With GGA-PBEsol, we obtain for S substituting for Cl in rock-salt LiCl (Fm-3m) (1 in 27) a ΔE_sub of 3.5 eV.
Calculations on Pd substituting for Au (next to 2 Ag and 10 Au) in AgAu7 (Fm-3m) (1 in 28) with r²SCAN yield a ΔE_sub of -0.3 eV.
Calculations on Ge replacing Al in ZnAl2 (Immm) (1 in 18) with LDA (remark: doubtful: it includes the strain energy of another functional's geometry) yield a ΔE_sub of 0.3 eV.
With r²SCAN, we obtain for N replacing Se in CrNiSe2 (P-3m1) (1 in 18) (remark: doubtful: it includes the strain energy of another functional's geometry) a ΔE_sub of 1.8 eV.
With LDA, we obtain for Sb replacing Mg (next to 1 S and 3 Te) in Mg3S2Te (P3m1) (1 in 12) (remark: doubtful: it includes the strain energy of another functional's geometry) a ΔE_sub of 3.5 eV.
With PBE+D3(BJ), we obtain for Sb replacing Te (next to 3 Nb) in NbWSe2Te2 (P3m1) (1 in 8) a ΔE_sub of 0.8 eV.
Calculations on As replacing Si (site 1 of 8) in GeSi2 (P3m1) (1 in 32) with GGA-PBEsol yield a ΔE_sub of 0.4 eV.
Calculations on Sc replacing Hf (next to 4 S and 2 Se) in ordered Hf0.75Zr0.25S1.25Se0.75 (Cm) (1 in 6) with PBE+D3(BJ) (remark: doubtful) yield a ΔE_sub of 0.2 eV.
With PET-OMAD-S (machine-learned potential), we obtain for Bi replacing Mg in MgSc2Se4 (I4_1/amd) (1 in 4) a ΔE_sub of 2.9 eV.
With PET-OMat-S (machine-learned potential), we obtain for Zn replacing Al in 2H delafossite AuAlO2 (1 in 8) a ΔE_sub of 4.2 eV.
Calculations on Zn replacing In in ordered In0.2Ga0.2Al0.6As (R3m) (1 in 4) with RPBE (remark: doubtful: it includes the strain energy of another functional's geometry) yield a ΔE_sub of 0.2 eV.
Calculations on Zn replacing Pt in SrPdPtAs2 (Cmme) (1 in 6) with SevenNet-l3i5 (machine-learned potential) yield a ΔE_sub of 0.9 eV.
With MACE-MPA-0 (machine-learned potential), we obtain for Al replacing Zn (site 3 of 4) in MgZn2S3 (R3m) (1 in 16) a ΔE_sub of -0.5 eV.
Calculations on Re replacing Mo in ordered W0.5Mo0.5Ge0.5Si1.5 (P4mm) (1 in 4) with PBE+rVV10L (remark: doubtful: it includes the strain energy of another functional's geometry) yield a ΔE_sub of 0.6 eV.
With GGA-PBE, we obtain for F replacing O (next to 2 Ir and 1 Ti) in TiIr2NbO8 (Cmmm) (1 in 16) a ΔE_sub of -0.3 eV.
With PET-MAD-S 1.6 (machine-learned potential), we obtain for Ta substituting for W in WMo3C4 (Imm2) (1 in 4) a ΔE_sub of -0.5 eV.
With MACE-MPA-0 (machine-learned potential), we obtain for Al replacing Ni in Mn3Ni3AsP2 (P-6) (1 in 9) (remark: not the ground state) a ΔE_sub of 1.2 eV.
Calculations on Bi replacing Ta in TaMoS4 (P-6m2) (1 in 4) with GGA-PBE (remark: doubtful: it includes the strain energy of another functional's geometry) yield a ΔE_sub of 5.5 eV.
With GGA-PBE, we obtain for Ge substituting for Zr in rutile-type ZrO2 (P42/mnm) (1 in 8) (remark: doubtful: it includes the strain energy of another functional's geometry) a ΔE_sub of 6.2 eV.
Calculations on S replacing As (site 2 of 4) in Ge3As4 (P31c) (1 in 16) with r²SCAN yield a ΔE_sub of 0.1 eV.
Calculations on Y substituting for Zr in C15 ZrMo2 (Fd-3m) (1 in 8) with PET-OMat-S (machine-learned potential) yield a ΔE_sub of 0.9 eV.
Calculations on Te replacing Br in RbSn2AsBr2 (P-6m2) (1 in 8) with GGA-PBE (remark: doubtful: it includes the strain energy of another functional's geometry) yield a ΔE_sub of 1.4 eV.
Calculations on Zn replacing B in calcite-type GaBO3 (1 in 8) with r²SCAN yield a ΔE_sub of 6.5 eV.
Calculations on Hf replacing Sn in CuCrSnS4 (Imma) (1 in 4) with PET-OMat-S (machine-learned potential) yield a ΔE_sub of -3.3 eV.